gas-phase reaction Rh(cod)Cp → Rh(cod) + Cp, cod: 1,5-cyclooctadiene / PBE0-D3(BJ) (remark: not checked against measurements) / heat of reaction, ΔH, at 298 K 381.9 kJ mol⁻¹ / entropy of reaction at 298 K and 1 bar 206 J/(mol K)
the gas-phase dissociative ionization e⁻ + Mo(PhEt)(CO)3 → Mo(CO)3⁺ + PhEt + 2 e⁻, PhEt: ethylbenzene / B2GP-PLYP-D3(BJ)//ωB97X-D3(BJ) (remark: not checked against measurements) / thermochemical onset at 0 K 11.28 eV
Ge–Si oxidation by HO2⁻(aq) in SiGe modeled as the Ge(SiH3)(OH)2-SiH3 cluster, stepwise oxidative pathway, 1 M etchant, 3 added explicit waters / ωB97M-V/SMD//B3LYP-D4 (remark: this method missed its lab check) / reactant complex (RC) electronic energy relative to infinitely separated reactants -43.0 kJ mol⁻¹ / ΔE_elec of the first intermediate (adduct) vs. separated reactants -56.3 kJ mol⁻¹ / electronic energy of the second transition state relative to the separated reactants (Si-O forms and Ge-O breaks) -43.7 kJ/mol / electronic energy of the second intermediate relative to the separated reactants (with the bond whole) -66.5 kJ/mol / ΔE(TS3, Ge–Si cleavage) relative to isolated reactants -54.8 kJ mol⁻¹ / electronic energy of the third intermediate relative to the separated reactants (with the bond broken and nothing in its place) -84.7 kJ/mol
diamond cubic silicon, manganese at a substitutional site (MnSi), total spin moment of 2 μB in the +1 charge state and 3 μB in the 0 charge state / HISS (remark: may be a broken-symmetry spin state; such values missed their lab check) / FWHM at 0 K of the luminescence from hole capture by a centre of charge 0 0.13 eV
gas-phase dissociative electron attachment e⁻ + Ir(Me-amd)2 → Ir(Me-amd) + Me-amd⁻, Me-amd: N,N'-dimethylacetamidinato / B2GP-PLYP-D3(BJ)//ωB97X-D3(BJ) (remark: not checked against measurements) / thermochemical onset at 0 K 3.37 eV
the reaction TaH3* → TaH2* + H* on Si-terminated TaSi2(10-12) / rev-vdW-DF2 / r(Ta···H) of the scissile bond in the transition structure 2.52 angstrom / imaginary frequency of the transition state (magnitude, rigid slab) 232 1/cm / net Bader charge of the adsorbate at the transition state -0.32 e / ZPE difference between transition state and initial state -0.02 eV
gaseous IrHF2, name: difluorohydridoiridium / ωB97M-V without VV10//ωB97X-D3(BJ) / electric dipole moment 0.34 D
wurtzite GaN with 4.17% Zn on the cation sublattice and 4.17% O on the anion sublattice, 0 GPa, Ga46Zn2N46O2 quasirandom supercell, single configuration / r²SCAN+rVV10 (remark: not checked against measurements) / unit-cell edge length a 3.180 angstrom / lattice parameter c 5.177 angstrom
an O vacancy with added H near the interface of amorphous HfO2 on amorphous SiO2, 1.2 Å into the amorphous HfO2 from interface 1 / HISS (remark: one site in one model; a metastable level in HSE06; includes a wider rearrangement of the stack; its rebonding leaves an atom further out short of a bond; its depth differs with its charge; the same calculation in HSE06 missed its lab check) / 0/-1 trap level above the valence band edge of amorphous HfO2 5.26 eV
amorphous In-Ga-Zn oxide (In:Ga:Zn = 10:1:1), In atom (neighbours O at 2.04, 2.06, 2.07 and 2.08 Å; nearest metal Ga at 2.93 Å; 2.25 Å from the defect) at an O vacancy (charge +1; the missing O was bonded to 3 In; nearest metals In at 2.0 Å, In at 2.2 Å, In at 2.3 Å, In at 3.1 Å and In at 3.6 Å) / LAK on r²SCAN geometries (remark: not checked against measurements; a learned potential made the glass; it may ionize in a larger cell; the isotropic part lacks core polarization; this form is never the stable one in HSE06) / ¹¹⁵In isotropic hyperfine coupling constant 291 MHz / ¹¹⁵In A-tensor principal value (smallest by absolute value) 270 MHz / ¹¹⁵In hyperfine coupling tensor principal component (intermediate in magnitude) 274 MHz / ¹¹⁵In A-tensor principal value (largest by absolute value) 331 MHz
quartz (silica) (space group P3_221), aluminum-on-silicon substitution complexed with a boron-on-silicon substitution (AlSi–BSi), charge -1, spin 1/2, about C1 symmetry, nucleus: Si with 4 O at 1.60 to 1.62 Å, 3.61 Å from the atom with the most spin / DD-PBE0 on HSE06 geometries (remark: HSE06, which gave the structure, may spread the hole too far) / Voronoi atomic spin population ρ 0.001 electrons
4H-silicon carbide, oxygen-on-carbon substitution complexed with oxygen at an interstitial site (O_C–O_i), 4H polytype, charge +1, spin 1/2, on the hexagonal site of C, about Cs symmetry, nucleus: Si with 4 C at 1.87 to 1.89 Å, 2.98 Å from the atom with the most spin / r²SCAN on HSE06 geometries (remark: this charge is never the stable one) / Voronoi atomic spin population ρ 0.029 electrons
transition state for diffusion of B into the stepped Mo(321) surface, B areal density 1.8 × 10¹⁴ cm⁻², lowest-energy subsurface site no deeper than 2.15 Å ↔ lowest-energy site at 2.15–4.3 Å depth / rev-vdW-DF2 / height h of B above the top atoms of the bare surface -3.86 angstrom / r(B–nearest Mo) 2.04 angstrom / Bader charge of the boron atom -0.74 e
unsupported 6-cation-layer HfO2 (010) slab cleaved from the monoclinic P21/c phase, clean surface, 2×1 supercell / r²SCAN on r²SCAN+rVV10 geometries (remark: not checked against measurements) / surface formation energy (mean of both faces) 1.56 J/m2 / energy above the bulk monoclinic (P21/c) polymorph 428.4 meV per cation / absolute vacuum-level difference between the two surfaces 0.00 eV
gaseous RuCl2(CO)2⁺, doublet, cation of: dicarbonyldichlororuthenium / B2GP-PLYP-D3(BJ)//ωB97X-D3(BJ) (remark: a ground state's spin is unsure) / Eel(quartet) − Eel(doublet) 0.17 eV
low-density amorphous InGaZnO4 (5.24 g/cm³), In atom (bonded to 5 O; 3.25 Å from the defect) at an O vacancy holding two H (charge 0; as two H on metals; the missing O was bonded to 2 Ga and 2 Zn; nearest metals Ga at 1.8 Å, Zn at 2.1 Å, Ga at 2.7 Å, Zn at 2.7 Å and Zn at 3.6 Å) / LAK on r²SCAN geometries (remark: such values missed their lab check, which had only other elements; a learned potential made the glass; includes a lasting rearrangement of the glass) / ¹¹⁵In quadrupolar coupling constant C_Q -226 MHz